Simulation summary

## orthorhombic ordered In0.75Al0.25P0.5As0.5 in Amm2, +1% uniaxial strain along [001]
hybrid DFT (HSE06) results
frequency of the lowest Γ-point optical mode (negative values denote imaginary frequencies): 48.89 cm⁻¹

## tetragonal ordered Rb0.5Na0.5MgSb in P4mm, on the lattice of RbNaMg2As2
DFT-PBEsol results
frequency of the lowest Γ-point optical mode (negative values denote imaginary frequencies): 74.37 cm⁻¹

## rhombohedral Al2NP in R3m
PET-OMat-S (machine-learned potential) results
frequency of the lowest Γ-point optical mode (negative values denote imaginary frequencies): 76.39 cm⁻¹

## tetragonal Ni2TaSi2 in I4/mmm, at 10 GPa
DFT-PBEsol results
frequency of the lowest Γ-point optical mode (negative values denote imaginary frequencies): 152.5 cm⁻¹

## rhombohedral HfY2MgO6 in R-3
HSEsol results
frequency of the lowest Γ-point optical mode (negative values denote imaginary frequencies): 130.0 cm⁻¹

## tetragonal Al3Cu4Mo in P4/mmm, on the lattice of MoRu4Al3
DFT-PBEsol results
frequency of the lowest Γ-point optical mode (negative values denote imaginary frequencies): -50.68 cm⁻¹

## cubic AlCu4Mg in F-43m
DFT (r2SCAN) results
frequency of the lowest Γ-point optical mode (negative values denote imaginary frequencies): 79.35 cm⁻¹

## trigonal Al2Ga3TlSb6 in P3m1
DFT (r2SCAN) results
frequency of the lowest Γ-point optical mode (negative values denote imaginary frequencies): 22.67 cm⁻¹

## FeB-type HfSi, +0.5% biaxial strain in the (100) plane
DFT (r2SCAN) results
frequency of the lowest Γ-point optical mode (negative values denote imaginary frequencies): 108.5 cm⁻¹

## rhombohedral ZnYPO in R-3m
DFT-PBEsol results
frequency of the lowest Γ-point optical mode (negative values denote imaginary frequencies): 84.40 cm⁻¹

## cubic RhIrMnHf in F-43m
PET-OMat-S (machine-learned potential) results
frequency of the lowest Γ-point optical mode (negative values denote imaginary frequencies): 138.9 cm⁻¹

## trigonal ordered Sn0.6Ge0.4S2 in P-3m1, -2.4% biaxial strain in the (0001) plane, other dimensions held
rVV10 results
frequency of the lowest Γ-point optical mode (negative values denote imaginary frequencies): 18.00 cm⁻¹